Calculated properties

| Crystal | Space group | Case | Functional | Result |
|---|---|---|---|---|
| CaGa4 | I4/mmm | (112) surface | r²SCAN | surface energy 0.61 J/m² |
| (10-11) trigonal La4Ir11 surface | #164 | - | r2SCAN+rVV10 | surface energy 2.12 J/m² |
| trigonal LiTa6Nb12C15S6 | #162 | - | r²SCAN | calculated band gap 0.00 eV |
| Ba2Ga | Pnma | (201) surface | r2SCAN+rVV10 | surface energy 0.55 J/m² |
| monoclinic LiCu2TaO4 | #15 | - | HSE06 | formation energy -1.91 eV per atom |
| tetragonal Ba4ZnInNb2O12 | #123 | - | r²SCAN | shear modulus 73 GPa; Young's modulus 186 GPa |
| monoclinic MgGa3Sb8O16N | #3 | - | r2SCAN+rVV10 | density 6.09 g/cm³; energy above competing phases 73 meV/atom; cohesive energy 4.43 eV/atom |
| PdAg7 | Fm-3m | (111) surface | r²SCAN | adsorption energy of whole H2 in r2SCAN -0.24 eV |
| monoclinic SbO(SO4)F | #14 | - | r2SCAN+rVV10 | calculated band gap 2.57 eV |
| monoclinic Co3NiPt5 | #5 | - | r²SCAN | density 16.46 g/cm³; energy above competing phases 46 meV/atom; cohesive energy 5.35 eV/atom; states at Fermi level 0.76 per eV per atom |
| rhombohedral NaAgCl2 | #166 | - | HSE06 | calculated least direct gap 4.24 eV; calculated band gap with spin-orbit coupling 4.08 eV |
| trigonal Cs2Pd9Pt4Rh2Te30 | #162 | - | r2SCAN+rVV10 | density 8.04 g/cm³; energy above competing phases 26 meV/atom; cohesive energy 3.69 eV/atom; states at Fermi level 0.37 per eV per atom |
| (100) cubic CaPb3 surface | #221 | - | r²SCAN | surface energy 0.49 J/m² |
| monoclinic Sr3PtHfTiO9 | #14 | - | r²SCAN | formation energy -2.95 eV per atom |
| trigonal SnH6C2P2O6 | #159 | - | r2SCAN+rVV10 | barrier to sliding 0.94 meV/Å²; barrier to sliding, at the harder gap if there are two 0.94 meV/Å² |
| Tb5Ag2Sb | Pna21 | (001) surface | r2SCAN+rVV10 | surface energy 1.25 J/m² |